Calculated properties

ωB97M-V//ωB97X-D3(BJ) run on the gas-phase dissociation W(CO)4(CNMe)⁻ → W(CO)4 + CNMe⁻ (as loosely held pieces), CNMe: methyl isocyanide (remark: not checked against measurements) finished: dissociation energy at 0 K = 3.87 eV
scalar-relativistic MP2 run on isolated neutral Ge–Y atom pair, lowest electronic state found, relative to the separated-atom limit (remark: not checked against measurements; less sure, as one determinant describes the pair poorly) finished: interatomic potential at 1.6 Å = 11.49 eV